{"compound": "a-Ru20Al80", "system": "formed by rapid cooling of the melt", "method": "PBEsol", "remark": "a learned potential made the glass", "density [g/cm³]": 4.43}
{"compound": "O loss from IrO(acac)* to give Ir(acac)* and O* on Ir(111)", "system": "acac: acetylacetonate", "method": "RPBE//rev-vdW-DF2", "remark": "this method puts whole depositions too far uphill", "reaction energy (each species adsorbed separately) [eV]": 0.37}
{"compound": "NbRh", "space_group": "Pmma, #51", "method": "PBEsol", "remark": "the lattice has imaginary phonons at 295 K in one or more functionals", "lattice constant a [Å]": 13.5926, "lattice constant b [Å]": 2.8245, "lattice constant c [Å]": 4.7955}
{"compound": "a-InGaZnO4 at a low density of 4.75 g/cm³", "system": "Ga atom (neighbours O at 1.79, 1.83 and 1.88 Å; H at 1.57 Å; nearest metal Ga at 3.00 Å; 1.57 Å from the defect) at interstitial H (charge -1; as H on metal; nearest metals Ga at 1.6 Å, In at 2.3 Å, Zn at 2.7 Å, Ga at 3.0 Å and Ga at 3.0 Å)", "method": "HSE06 ΔSCF on r²SCAN geometries", "remark": "not checked against measurements; a learned potential made the glass; usually not the lowest form at this charge; includes a lasting rearrangement of the glass; without the cell's charged background, about 0.2 eV higher per unit of positive charge", "core-level Ga 2p binding-energy shift (relative to its element's mean in the defect-free film) [eV]": -0.55}
{"compound": "O vacancy at the 180° domain boundary on the (110) plane in polar Pca2₁ Hf0.5Zr0.5O2", "system": "with the tetragonal pattern reversed and the polar layers in register, cations ordered in planes that alternate along c, charge 0, defect at (0.25, 0.25, 0.25) of the non-polar parent's cell, 4-fold O site, one defect per 74 Å² of wall, wall moving with oxygen crossing the cation plane", "method": "r²SCAN on r²SCAN+rVV10 geometries", "remark": "not checked against measurements; depends on the cell's width", "barrier for the wall to step through the defect (easier direction) [eV]": 0.223, "barrier for the wall to step through the defect (harder direction) [eV]": 0.273, "highest overall climb for the wall to pass the defect (easier direction) [eV]": 0.299, "highest overall climb for the wall to pass the defect (harder direction) [eV]": 0.327, "barrier for the same area of wall without the defect [eV]": 0.262}
{"compound": "Re at the Σ13 (431)[-111] STGB in bcc Mo", "system": "1 solute atom per 1.01 nm²", "method": "PBEsol", "remark": "only its sign in r2SCAN was checked against measurements", "Rice-Wang change in the work of separation per solute atom (negative if embrittling) (solute at its most stable site on either fracture surface) [eV]": 0.24}
{"compound": "monoclinic hafnium oxide", "system": "Ni-on-Hf substitution (NiHf), charge +1, spin 1/2, about C1 symmetry, nucleus: Hf with 7 O at 2.04 to 2.37 Å, 2.37 Å from the atom with the most spin", "method": "r²SCAN on HSE06 geometries", "remark": "a lower, rearranged state exists; the ground state is unsure", "net spin on the atom (in its Voronoi cell) [electrons]": -0.010}
{"compound": "Li-Ti co-doped wurtzite AlN with 4.17% Li and 8.33% Ti on the cation sites", "system": "fully relaxed, one Al42Ti4Li2N48 SQS, uniform switching through the layered hexagonal (P6_3/mmc) structure", "method": "r2SCAN", "remark": "the same calculation in r2SCAN+rVV10 missed its lab check; real films switch at far lower fields", "intrinsic coercive field from the path's steepest slope (forward) [MV/cm]": 23.4, "intrinsic coercive field from the path's steepest slope (backward) [MV/cm]": 23.4}